According to r2SCAN+rVV10, amorphous Hf93Al7 oxide (remark: a learned potential made the glass; this method failed its lab check; its conductivities tend to be low) has a Allen-Feldman thermal conductivity (600 K) of 1.04 W/(m K).
At the DFT (r2SCAN) level, a Cu_i center in non-crystalline tantalum-oxygen (28.6 at.% Ta and 71.4 at.% O) (average over defect sites, E_F − E_VBM = 0 eV, fcc Cu reference) (remark: the same calculation in HSE06 failed its lab check; a learned potential made the glass) shows a formation energy (charge +3) of -3.55 eV, a formation energy (charge +2) of -3.18 eV, a formation energy (charge +1) of -1.54 eV, a formation energy (charge 0) of 2.08 eV and a formation energy (charge -1) of 5.62 eV.
According to r2SCAN+rVV10, amorphous Zn42Ga29Ge29 oxide (remark: a learned potential made the glass; this method failed its lab check; its conductivities tend to be low) has a Allen-Feldman thermal conductivity (600 K) of 0.872 W/(m K).
At the r2SCAN+rVV10 level, non-crystalline Zr0.73Si0.27Ox (remark: a learned potential made the glass) shows an electronic dielectric constant of 4.04 and a static dielectric constant of 17.9.